DFT results

bismuth metasilicate [Cmc2₁]; r2SCANh; theoretical least direct gap: 4.04 eV; density: 7.87 g/cm³; energy above competing phases: 14 meV/atom
zinc blende gallium(III) arsenide [F4̄3m]; r2SCAN; theoretical least direct gap: 0.96 eV [lab value: band gap 1.4 eV (cubic, 298 K)]